Calculated properties

With r²SCAN, we obtain for W2P [Pnma] a net spin moment of 0.00 μB/atom.
With r²SCAN, we obtain for Mn2SnN3 [Cmc21] a net spin moment of 0.00 μB/atom.
With r2SCAN+rVV10, we obtain for SrZnAs2 [P21/m] a net spin moment of 0.00 μB/atom.
Calculations on Nd3Pt2 [R-3] with r²SCAN (remark: 4f moments left out) yield a net spin moment of 0.00 μB/atom.
Calculations on AlCr2O5 [Cmcm] with r²SCAN yield a net spin moment of 0.62 μB/atom.
Calculations on ZnTiMoO6 [Pbcn] with HSE yield a net spin moment of 0.00 μB/atom.
Calculations on ZnBeS2 [P41212] with HSE yield a net spin moment of 0.00 μB/atom.
Calculations on Ba2In2Se5 [C2/c] with r2SCAN+rVV10 yield a net spin moment of 0.00 μB/atom.
With r²SCAN, we obtain for Y3Ni2RhSb3 [Pnma] a net spin moment of 0.00 μB/atom.
Calculations on Mg15Be3Al2 [P-6m2] with r²SCAN yield a net spin moment of 0.00 μB/atom.
Calculations on Y2AgPO2 [P63/mmc] with r²SCAN yield a net spin moment of 0.00 μB/atom.
With r2SCANh, we obtain for Sr16PdSn7O30(O2) [Pm] a net spin moment of 0.00 μB/atom.
With r²SCAN, we obtain for SmFe2Si2 [I4/mmm] (remark: 4f moments left out) a net spin moment of 1.01 μB/atom.
With vdW-DF-cx, we obtain for CsSnP3 [R-3m] a net spin moment of 0.00 μB/atom.
With r²SCAN, we obtain for YInAl2O6 [Pmc21] a net spin moment of 0.00 μB/atom.
Calculations on La2UO6 [Cc] with r²SCAN yield a net spin moment of 0.00 μB/atom.
Calculations on Hg18GeS20 [P-42m] with r2SCAN+rVV10 yield a net spin moment of 0.00 μB/atom.
Calculations on Fe3(AsO3)(AsO4)2 [P1] with r2SCAN+U yield a net spin moment of 0.00 μB/atom.
With r²SCAN, we obtain for Bi6IrO12 [R-3] a net spin moment of 0.00 μB/atom.
Calculations on PrNiGe3 [Cmmm] with r²SCAN (remark: 4f moments left out) yield a net spin moment of 0.00 μB/atom.
With r²SCAN, we obtain for Hf5MoN6 [C2/m] a net spin moment of 0.00 μB/atom.
Calculations on TiTaNbMo2Tc2 [Pnma] with r²SCAN yield a net spin moment of 0.00 μB/atom.
Calculations on Ga15RuN16 [Cm] with r²SCAN yield a net spin moment of 0.03 μB/atom.
With r²SCAN, we obtain for ordered Sn0.75Ge1.25S3 [P21] a net spin moment of 0.00 μB/atom.